Simulation summary

[ωB97X-D3(BJ)] gaseous LaH(iPr)2⁻, doublet, rearranged, anion of: hydridodiisopropyllanthanum: Hirshfeld partial charge on lanthanum = 0.09 e, spin population (Hirshfeld) of the lanthanum atom = 0.86